Calculated properties

## GeTe (R3m), polar rhombohedral structure, in biaxial tension in (10-10), equal strains in the plane, free along its normal
DFT-PBEsol results
remark: not checked against measurements; in r2SCAN an instability sets in before the peak
biaxial σ$_{ideal}$ (true stress, first peak): 4.83 GPa
biaxial engineering strain at peak stress: 16 %